Simulation summary

orthorhombic Mn2AuGe2 (Pmma) | r²SCAN | ρλ along the worst axis 30.3 ×10⁻¹⁶ Ω m² | degree of spin polarization of the current 33 %